Simulation summary

* Co2 Ga1 Zn1 (I4/mmm): r²SCAN (remark: With all its spins parallel, the crystal lies 31 meV per spin above this order in r2SCAN, which is far less than in the model. So its spins don't follow the model, and none of these values can be relied on) mean local plus induced spin moment per Co atom 0.97 μB
* Cl6 Cs2 Ni1 Pb1 (Fm-3m): r2SCAN+U+rVV10 n-type DOS effective mass 9.2 m₀, N<sub>c</sub> at room temperature 7.1e+20 cm^-3, energy distance to the next-lowest conduction band with the same spin orientation 0.00 eV, m<sub>h</sub>* 0.92 m₀, DOS effective mass m*<sub>DOS</sub> (holes) 1.8 m₀, effective DOS N<sub>v</sub> (T = 300 K) 6.2e+19 cm^-3
* S1 Sn3 Y5 (P6<sub>3</sub>/mcm): r²SCAN calculated band gap E<sub>g</sub> 0.00 eV
* BaPdSi4 (C2/m): r²SCAN DOS at the Fermi level 0.15 per eV per atom
* BaMnRuO6 (P312): r2SCAN+U O 2p PDOS per atom integrated over occupied states 4.9, centre of gravity of the occupied O 2p states with respect to the top of the valence band -3.28 eV
* Fe1 O1 S1 Sr1 (P2<sub>1</sub>/m): r²SCAN Fe 3d PDOS per atom integrated over occupied states 6.3, centre of gravity of the occupied Fe 3d states with respect to the top of the valence band -3.19 eV, O 2p PDOS per atom integrated over occupied states 5.2, centre of gravity of the occupied O 2p states with respect to the top of the valence band -4.83 eV, S 3p PDOS per atom integrated over occupied states 5.3, centre of gravity of the occupied S 3p states with respect to the top of the valence band -3.28 eV
* Sc6Rh7Al16 (Fm-3m): r²SCAN free-carrier plasma energy without interband screening 2.12 eV, energy of the lowest plasmon mode 17.53 eV, solar absorptivity of the opaque material 46 %, visible light transmission (VLT) through a 10 nm film 32 %, average imaginary part of the interband relative permittivity (800–2500 nm) 42
* Au5 Si1 (P1): r²SCAN EFG V<sub>zz</sub> (Si) 1.72 ×10²¹ V/m², EFG asymmetry parameter η at the Si site 0.60